Computed values

hexagonal W2AlN (P6_3/mmc) was studied in r2SCAN meta-GGA (remark: without LO-TO splitting), where its top optical phonon equals 602 cm⁻¹.